[Cr(H3SiO4)2(H2O)4]⁺ in aqueous solution (octahedral, quartet, ligand bound by 2 O, protonated at O ×6; ligand, in any protonation state: silicate) was studied in B3LYP-D4/C-PCM with no outer waters, where its max. harmonic vib. freq. equals 3819 1/cm.
Within rev-vdW-DF2, Rh in place of one Si atom 0.4 Å below the Si-terminated TaSi2(10-12) surface is found to have a h_Rh above the clean-surface top atomic plane of -0.25 Å, a Rh offset from the lattice site of 0.27 Å, a shortest d(Rh–Si) of 2.45 Å, a shortest d(Rh–Ta) of 2.66 Å, a Bader charge of the rhodium atom of -0.78 e and a maximum atomic displacement d_max in the host of 0.45 Å.
gaseous AsH2(NiPr2) (name: (diisopropylamino)arsine) was studied in G0W0@ωB97X-D3(BJ)//ωB97X-D3(BJ) (remark: not checked against measurements), where its IE of occupied level 16, numbered from the top with degenerate levels merged equals 20.3 eV, its IE of occupied level 17, numbered from the top with degenerate levels merged equals 22.3 eV, its IE of occupied level 18, numbered from the top with degenerate levels merged equals 23.4 eV, its IE of occupied level 19, numbered from the top with degenerate levels merged equals 24.9 eV and its IE of occupied level 20, numbered from the top with degenerate levels merged equals 27.7 eV.
An N atom (bonded to 3 C and Al) of intact adsorbed AlH3(NMe3) on bare Rh(111) surface (coverage 1.01 × 10¹⁴ cm⁻²) was studied in r2SCAN+rVV10 (remark: partly dissociated, with a bond stretched by over 18%), where its N–C bond length equals 1.48 Å, its N–Al bond length equals 1.98 Å and its height above the topmost non-hydrogen atom of the adsorbate-free surface equals 3.8 Å.
Within r2SCAN meta-GGA, an In atom (bonded to 5 O; to 6 O without the defect; 2.73 Å from the defect) at an O vacancy holding two H (charge +2; as one H on metal and a hydroxyl; the missing O was bonded to 4 In; nearest metals In at 2.1 Å, In at 2.3 Å, In at 2.3 Å, In at 2.7 Å and Zn at 3.7 Å) in amorphous In-Zn mixed oxide with a molar In-to-Zn ratio of 2:1 (remark: not checked against measurements; a learned potential made the glass; without the cell's charged background, about 0.2 eV higher per unit of positive charge; with the core hole its sign may differ) is found to have an In 1s binding energy shift in the initial-state approximation, relative to the In mean in the pristine film of 0.05 eV and a ΔE_B(In 1s, initial state) with respect to the same site in the defect-free cell of 0.03 eV.
Within ωB97X-D3(BJ), vapor-phase N2H4 addition to MoOCl3 producing Mo(NH2NH)(OH)Cl3 is found to have a ΔS‡(298 K, 1 bar) relative to separated reactants on the doublet surface of -193.5 J/(mol K) and a ZPE correction to the doublet barrier height measured from the isolated reactants of -2.9 kJ mol⁻¹.
Within rev-vdW-DF2 on r2SCAN+rVV10 geometries, the reaction La-O + HCl → La-Cl + H-O of one molecule with one La-O bond in amorphous-phase LaAlO3 (at a representative 2.7 Å La–O bond, with the attacked La coordinated by 7 O, and the leaving O by 2 Al and 2 La at 77°, 92° and 134° to that bond) (remark: the same calculation in r2SCAN+rVV10 missed its lab check on reaction energies; a learned potential made the glass; other bonds change too; the search is unsure in glasses with a metal; the molecule falls apart with no barrier; the attacked bond doesn't fully break; includes a lasting rearrangement of the glass) is found to have a reaction energy relative to the gas-phase molecule and the pristine glass (negative = exothermic) of -0.32 eV.
The reaction Ge-Se + HBr → Ge-Br + H-Se of one molecule with one Ge-Se bond in amorphous-phase GeSe2 (one bond chosen for product stability, 2.44 Å long, coordination 2 Se at the attacked Ge and 2 Ge at the leaving Se, angle at that Se 94°) was studied in r2SCAN+rVV10 (remark: this method missed its lab check on reaction energies; a learned potential made the glass), where its reaction energy relative to the gas-phase molecule and the pristine glass (negative = exothermic) equals -0.22 eV.
A Cl atom (bonded to 2 Zn of the surface) of reacted SiH2Cl2 (split into ClFH2Si (with F from the slab, with no bond to the surface) and Cl (on Zn)) on fluorinated wurtzite ZnO(10-10), with 11.9 F per nm² (coverage 0.75 per nm²) was studied in HSE06 ΔSCF on r2SCAN+rVV10 geometries (remark: its lab check passed, but had no case like this; the surface is metastable, as it has a lower form; other products may be lower), where its binding energy E_b of the chlorine 2p3/2 level with respect to the vacuum level of the surface without adsorbates (calibrated to one measured line) equals 205.47 eV.
Within TASK, defect complex of N_O and H near the interface of amorphous Al2O3 on amorphous InGaZnO4 (2.7 Å into the a-Al2O3 from interface 1) (remark: one site in one model; one charge is only metastable; the glass itself may hold the carrier; the passivant doesn't stay bonded at the defect; includes a wider rearrangement of the stack; an unsure charge correction; its depth differs with its charge; the same calculation in HSE06 missed its lab check) is found to have a (+6/+5) charge transition level above the a-InGaZnO4 VBM of 0.18 eV.
Within DFT-LDA, Pca2₁ Hf0.5Zr0.5O2 with 3.12% Sc on cation sites and 1.56% H on anion sites (cell relaxed to zero stress, single Zr16Hf15ScO63H SQS, all units switched together via the tetragonal structure) (remark: not checked against measurements) is found to have a barrier height for polarization switching of 54.5 meV per formula unit, a ΔE(reversed − initial), same dopant site occupancy of 4.0 meV per formula unit and a half of the polarisation reversal 2P_s along the c-axis of 55.2 μC cm⁻².
the formation of Al(CH3)2* and H* from AlH(CH3)2* on the Al/Ir-terminated IrAl(110) slab at an initial coverage of 15.6 Ir* per nm² (cell cross-section 1.02 nm^2) was studied in r2SCAN+rVV10//rev-vdW-DF2 (remark: this method puts whole depositions too far uphill; a bond is so stretched that an adsorbate may be little more than its pieces; a pose with a barely broken bond is lower; an adsorbed state may be short-lived; it may split as it lands), where its reaction energy for separately adsorbed reactants and products equals -0.11 eV.